WCo (P63/mmc), (11-22) surface, no spin by PBEsol => surface energy γ 3.61 J/m²
Y11RuF36 (P1) by r2SCAN => K$_{0}$ 133 GPa
Ba$_{2}$O$_{3}$Pt (#44) by HSE06 => theoretical band gap 1.91 eV
B$_{2}$Ni$_{7}$Y$_{3}$ (#194) by r2SCAN => magnetic moment per atom 0.00 μ_B/atom
Nd$_{4}$O$_{4}$Se$_{3}$ (#38) by r²SCAN+rVV10 => density 6.69 g/cm³, decomposition energy (negative if stable) -22 meV per atom; vs measured: density 6.76 g/cm³ (directly measured density)
PdTe$_{4}$ (#53) by r²SCAN+rVV10 => magnetic moment per atom 0.00 μ_B/atom
Fe$_{7}$Ni$_{2}$ (#164) by r2SCAN => density 8.10 g/cm³, decomposition energy (negative if stable) 23 meV per atom, E$_{coh}$ per atom 4.70 eV/atom, Fermi-level density of states 0.57 per eV per atom
GeO$_{8}$Sn$_{6}$ (#216) by r2SCAN => magnetic moment per atom 0.00 μ_B/atom
CoGe$_{2}$U$_{2}$ (#12) by r2SCAN => G 50 GPa, modulus of elasticity in tension 128 GPa
SrAl4 (I4/mmm), face: (0 0 1) by r2SCAN => surface energy of the most stable (001) termination 0.56 J/m², electron work function ϕ of the (001) facet in its energetically favoured termination 2.24 eV
GeIn$_{2}$Se (#122) by r2SCAN => ΔE$_{f}$ -0.34 eV/atom
Zr3C2N (Immm) by r2SCAN => volume per atom 12.7 Å³/atom
ScZrN2 (P4/mmm), dilute Ta solute by r2SCAN => ΔH$_{sol}$(Ta) -1.31 eV, Ta dissolution enthalpy under solute-saturated conditions 0.68 eV, volume change per Ta solute atom -4.1 Å³
ilmenite-type MgSnO3 (R-3), (01-12) surface by the study of adsorption in HSE06+D4 (starting from r²SCAN's structures) => adsorption energy ΔE_H calculated with HSE06+D4 -0.78 eV
antiperovskite Mn3InN (Pm-3m) by r2SCAN => density 7.09 g/cm³, decomposition energy (negative if stable) -16 meV per atom, E$_{coh}$ per atom 3.71 eV/atom, Fermi-level density of states 0.52 per eV per atom
BPt$_{2}$ (#194), (10-13) slab by r2SCAN => surface energy γ 1.28 J/m²